First-principles data

optB88-vdW run on ordered YIn0.5Ga0.5 in No. 38 (remark: doubtful: it includes the strain energy of another functional's geometry) finished: formation energy from the elements = -0.58 eV atom⁻¹
DFT-LDA run on intermetallic NiPdAu2Sn8 in No. 139 (remark: doubtful: it includes the strain energy of another functional's geometry) finished: E_mix (ref. PdAuSn4 and NiAuSn4, both P4/mmm) = -1.166 meV per atom